An O atom (bonded to 1 Ga and 2 Zn; 2.97 Å from the defect) at an O vacancy (charge +2; the missing O was bonded to 2 In and 1 Zn; nearest metals In at 2.6 Å, In at 2.6 Å, Zn at 2.9 Å, Ga at 3.1 Å and In at 3.5 Å) in amorphous In-Ga-Zn oxide (In:Ga:Zn = 3:1:1) was studied in r²SCAN (remark: such values missed their lab check; a learned potential made the glass; includes a lasting rearrangement of the glass; the sign means little, as η is near 1), where its quadrupole coupling C_Q of ¹⁷O equals -4.36 MHz and its field-gradient asymmetry η equals 0.93.
Within PBE0-D3(BJ)//ωB97X-D3(BJ), the gas-phase reaction WF6 + H2O2 → W(OOH)F5 + HF (remark: the same calculation in ωB97M-V missed its lab check on activation energies) is found to have an activation enthalpy at 298 K (from separated reactants, singlet path) of 73.8 kJ/mol.
the aqueous cleavage of the P-O bond of [PH(O)2-OCH2CH3]⁻ by OH⁻ (3 added explicit waters, c(etchant) = 1 mol/L, along the associative path) was studied in ωB97M-V/C-PCM//B3LYP-D4 (remark: this method missed its lab check; continuum solvation is poor at so high a charge), where its Gibbs energy barrier at 25 °C (largest rise from the reactants or any minimum reached first) equals 129.1 kJ/mol and its log10 of the Eyring rate per bond in s⁻¹ (25 °C, 1 mol/L of etchant) equals -9.8.
Within r2SCAN+rVV10 on r2SCAN geometries, an extra Na atom in amorphous sp²-bonded BN (charge +1, Fermi level at mid-gap, mean over cells' lowest sites) (remark: not checked against measurements; the glass is a bond-switching model; the glass settled further in some cells) is found to have a solution energy (against bulk Na) of -1.53 eV and a solution energy (against a free Na atom) of -2.66 eV.
A C atom (bonded to N and 3 C; C-N 1.47 Å, C-C 1.53 Å) of gaseous N,N'-di-tert-butylacetamidine (HtBu-amd) (isolated molecule) was studied in r2SCAN on r2SCAN+rVV10 geometries, where its Bader charge of C (ground state) equals 0.42 e and its Bader charge of C (with the core hole, counting its charge) equals -0.67 e.
The 12 O atoms (those within 4 Å of the defect) at an O vacancy (charge 0; the missing O was bonded to 1 In, 1 Ga and 2 Zn; nearest metals In at 1.5 Å, Zn at 2.2 Å, Zn at 2.3 Å, Ga at 2.7 Å and Zn at 3.5 Å) in a-In–Ga–Zn–O with cation ratio In:Ga:Zn = 1:1:2 was studied in r²SCAN (remark: not checked against measurements; a learned potential made the glass), where its mean initial-state O 1s binding-energy shift (relative to the same atoms without the defect) equals -0.13 eV.
Ta incorporated on the Zn sublattice (Ta_Zn) in zinc-blende ZnTe was studied in DD-RSH-CAM, where its distance from the Ta atom to its nearest neighbour, Te (charge +2) equals 2.66 Å, its displacement of the Ta atom from the lattice site (charge +2) equals 0.08 Å, its distance from the Ta atom to its nearest neighbour, Te (charge +1) equals 2.70 Å, its displacement of the Ta atom from the lattice site (charge +1) equals 0.06 Å, its distance from the Ta atom to its nearest neighbour, Te (charge 0) equals 2.71 Å and its displacement of the Ta atom from the lattice site (charge 0) equals 0.19 Å.
The reaction AlEt3 → AlEt2* + Et* (AlEt3 = triethylaluminium) at a full inhibitor layer of aniline (bound by aniline → C6H6N* + ½ H2; 2.0 per nm²), less one molecule per cell, on bare W(110) slab (1.48 nm² periodic slab model) was studied in r2SCAN+rVV10 (remark: not checked against measurements; an unconfirmed saddle), where its transition-state energy (relative to the separated reactants) equals -2.42 eV, its activation barrier (from the adsorbed state) equals 0.13 eV and its shift of the transition-state energy by the inhibitor (inhibited less uninhibited surface, each at its best site) equals 0.30 eV.